MgO₄SnZn₂ [Cm, monoclinic] / LDA / electron effective mass: 0.22 mₑ
ilmenite CdTiO3 [R-3] / PBEsol / electron effective mass: 2.00 mₑ
In2AlGaS6 [R3] / PBE / electron effective mass: 0.09 mₑ
Mg3Zn5O8 [Pm], +0.75% shear strain between [001] and [010] / PBE (remark: doubtful: the differences between the cells may be largely numerical noise or rounding) / electron effective mass: 0.24 mₑ
ReLi2Cl6 [R-3] / PBEsol (remark: not the ground state; doubtful) / electron effective mass: 1.98 mₑ
Li3Bi2PS6 [P-3m1] / PBE / electron effective mass: 0.25 mₑ
ZnPbCl6, sheet / PBEsol / electron effective mass: 1.43 mₑ
AuCNS [P6₃mc, hexagonal] / PBE / electron effective mass: 0.49 mₑ
LaLuGa2O6 [I-42m] / r2SCAN / electron effective mass: 0.84 mₑ
Al5InWO12 [P1], +1% biaxial strain in the (001) plane / PBEsol / electron effective mass: 2.88 mₑ
CdMg₄O₅ [Immm, orthorhombic], at a pressure of 2 GPa / PBEsol / electron effective mass: 0.32 mₑ
C₅Si₄Sn [R3m, rhombohedral] / PBEsol / electron effective mass: 0.36 mₑ
F₈NbSb [Cmmm, orthorhombic] / PBE+D3(BJ) (remark: doubtful) / electron effective mass: 2.70 mₑ
Zr2N2O [I4/mmm] / PBE (remark: doubtful) / electron effective mass: 0.34 mₑ
Pb₂Se₃TeZn₂ [Fmm2, orthorhombic] / mBJ (remark: doubtful) / electron effective mass: 0.37 mₑ
Pt₂S₂Se₄Ti, two-dimensional structure, uniaxial strain ε_xx = -2%, x ∥ shortest lattice vector / r2SCAN / electron effective mass: 0.81 mₑ